First-principles data

PET-MAD-S 1.6 (machine-learned potential) run on trigonal Au2MgYZn2 (No. 164) finished: VRH shear modulus G = 34.16 GPa, Hill Young's modulus EH = 90.37 GPa, second-order elastic constant C11 = 161.4 GPa, second-order elastic constant C12 = 85.68 GPa, second-order elastic constant C13 = 49.18 GPa, second-order elastic constant C33 = 106.0 GPa
PET-OMat-S (machine-learned potential) run on monoclinic As4LaP2Y5 (No. 12) finished: VRH shear modulus G = 47.55 GPa, Hill Young's modulus EH = 117.5 GPa, highest Γ-point phonon frequency of the simulation cell = 260.1 cm-1, enthalpy of mixing ΔH_mix from the Immm end members La3PAs2 and Y3PAs2 = 9.814 meV atom⁻¹, νH = 0.236, isotropic aggregate VP = 5.116 km/s
PET-OMat-S (machine-learned potential) run on monoclinic Ag6Ni3Sb2 (No. 12) finished: VRH shear modulus G = 17.16 GPa, Hill Young's modulus EH = 48.54 GPa, highest Γ-point phonon frequency of the simulation cell = 175.3 cm-1, νH = 0.414, isotropic aggregate VP = 3.504 km/s, transverse wave speed cT in a polycrystalline solid = 1.339 km/s
MACE-MPA-0 (machine-learned potential) run on Zn2Hg3Se2Te3 (Cm) finished: VRH shear modulus G = 15.51 GPa, Hill Young's modulus EH = 41.13 GPa, highest Γ-point phonon frequency of the simulation cell = 185.1 cm-1, enthalpy of mixing ΔH_mix from the Imm2 end members Zn5Se2Te3 and Hg5Se2Te3 = 11.03 meV atom⁻¹, νH = 0.326, isotropic aggregate VP = 2.987 km/s
PET-MAD-S 1.6 (machine-learned potential) run on Hf7TiRu2 (P1) finished: VRH shear modulus G = 54.37 GPa, Hill Young's modulus EH = 140.5 GPa, highest Γ-point phonon frequency of the simulation cell = 214.7 cm-1, enthalpy of mixing ΔH_mix from the I4/m end members Ti4Ru and Hf4Ru = 9.878 meV atom⁻¹, νH = 0.292, isotropic aggregate VP = 3.813 km/s
MACE-MPA-0 (machine-learned potential) run on monoclinic Ag3Au2In3NiPd6 (No. 8) finished: VRH shear modulus G = 23.22 GPa, Hill Young's modulus EH = 64.61 GPa, highest Γ-point phonon frequency of the simulation cell = 180.1 cm-1, enthalpy of mixing ΔH_mix from the R3m end members AuAgPd2In and NiAgPd2In = 6.882 meV atom⁻¹, νH = 0.392, isotropic aggregate VP = 3.414 km/s
MACE-MPA-0 (machine-learned potential) run on orthorhombic HgSe2Zn (No. 33) finished: VRH shear modulus G = 17.63 GPa, Hill Young's modulus EH = 47.08 GPa, νH = 0.335, isotropic aggregate VP = 3.306 km/s, transverse wave speed cT in a polycrystalline solid = 1.646 km/s, Debye temperature from elastic constants = 183.2 K
PET-OMat-S+D3(BJ) (machine-learned potential) run on Ti3Br2Cl4 (P1) finished: VRH shear modulus G = 19.73 GPa, Hill Young's modulus EH = 49.44 GPa, highest Γ-point phonon frequency of the simulation cell = 375.2 cm-1, enthalpy of mixing ΔH_mix from the R3m end members TiCl2 and TiBr2 = 2.453 meV atom⁻¹, νH = 0.253
EAM (force field) run on Ti3Mo2Ni (P4/mmm) finished: VRH shear modulus G = 68.51 GPa, Hill Young's modulus EH = 178.6 GPa, second-order elastic constant C11 = 224.4 GPa, second-order elastic constant C12 = 120.2 GPa, second-order elastic constant C13 = 121.6 GPa, second-order elastic constant C33 = 190.1 GPa
PET-MAD-S 1.6 (machine-learned potential) run on monoclinic C4Hf4MoN2Nb (No. 5) finished: VRH shear modulus G = 144.5 GPa, Hill Young's modulus EH = 363.9 GPa, highest Γ-point phonon frequency of the simulation cell = 698.4 cm-1, enthalpy of mixing ΔH_mix from the Amm2 end members Hf4NbMoN6 and Hf4NbMoC6 = -14.41 meV atom⁻¹, νH = 0.260, isotropic aggregate VP = 6.159 km/s
MACE-MPA-0 (machine-learned potential) run on tetragonal AlCo2Ti2 (No. 127) finished: VRH shear modulus G = 50.89 GPa, Hill Young's modulus EH = 137.1 GPa, second-order elastic constant C11 = 209.3 GPa, second-order elastic constant C12 = 150.6 GPa, second-order elastic constant C13 = 109.3 GPa, second-order elastic constant C33 = 196.6 GPa
WC run on rhombohedral CsO2Tl (No. 166) finished: VRH shear modulus G = 30.13 GPa, Hill Young's modulus EH = 80.08 GPa, second-order elastic constant C11 = 124.2 GPa, second-order elastic constant C12 = 70.82 GPa, second-order elastic constant C13 = 44.40 GPa
PET-OMat-S (machine-learned potential) run on trigonal C12Hf3Si6W2Zr (No. 157) finished: VRH shear modulus G = 65.87 GPa, Hill Young's modulus EH = 175.9 GPa, highest Γ-point phonon frequency of the simulation cell = 777.6 cm-1, enthalpy of mixing ΔH_mix from the P3m1 end members HfZrSi2C4 and HfWSi2C4 = -13.50 meV atom⁻¹, νH = 0.335, isotropic aggregate VP = 6.119 km/s
PET-OMat-S (machine-learned potential) run on monoclinic Au3Cu7 (No. 12) finished: VRH shear modulus G = 36.73 GPa, Hill Young's modulus EH = 101.3 GPa, νH = 0.380, isotropic aggregate VP = 3.886 km/s, transverse wave speed cT in a polycrystalline solid = 1.712 km/s, Debye temperature from elastic constants = 240.3 K
EAM (force field) run on rhombohedral CoCu2Pt2 (No. 166) finished: VRH shear modulus G = 49.16 GPa, Hill Young's modulus EH = 134.4 GPa, second-order elastic constant C11 = 264.1 GPa, second-order elastic constant C12 = 144.1 GPa, second-order elastic constant C13 = 112.7 GPa, second-order elastic constant C33 = 255.0 GPa
EAM (force field) run on triclinic AgAl3Cu3 (No. 1) finished: VRH shear modulus G = 33.92 GPa, Hill Young's modulus EH = 92.63 GPa, highest Γ-point phonon frequency of the simulation cell = 285.3 cm-1, enthalpy of mixing ΔH_mix from the R3 end members Ag4Al3 and Cu4Al3 = 6.325 meV atom⁻¹, νH = 0.365, isotropic aggregate VP = 5.154 km/s